First-principles data

La2Ni15Au2 (R-3m) | r²SCAN | nearest neighbours (Ni–Ni): 2.41 Å | nearest neighbours (Ni–Au): 2.56 Å | nearest neighbours (La–Au): 2.96 Å
PbYAgF6 (P-31c) | r²SCAN | nearest neighbours (Y–F): 2.18 Å | nearest neighbours (Ag–F): 2.46 Å | nearest neighbours (Pb–F): 2.47 Å
TaNiRhPd (Pmmm) | r²SCAN | nearest neighbours (Ni–Pd): 2.65 Å | nearest neighbours (Ta–Rh): 2.65 Å
C7H8O3 (P-1) | r2SCAN+rVV10 | nearest neighbours (H–O): 0.99 Å | nearest neighbours (C–H): 1.08 Å | nearest neighbours (C–O): 1.25 Å
Ba8In2Ge (C2/m) | r²SCAN | nearest neighbours (Ba–Ge): 3.42 Å | nearest neighbours (Ba–In): 3.56 Å
CuGaP2Cl4 (Ccce) | r2SCAN+rVV10 | nearest neighbours (Ga–Cl): 2.15 Å | nearest neighbours (P–P): 2.19 Å | nearest neighbours (Cu–P): 2.25 Å
Rb6Au5Cl (C2/m) | r²SCAN | nearest neighbours (Rb–Cl): 3.34 Å | nearest neighbours (Rb–Au): 3.44 Å
HfNiPd6 (P4/mmm) | r²SCAN | nearest neighbours (Pd–Pd): 2.73 Å | nearest neighbours (Ni–Pd): 2.75 Å | nearest neighbours (Hf–Pd): 2.77 Å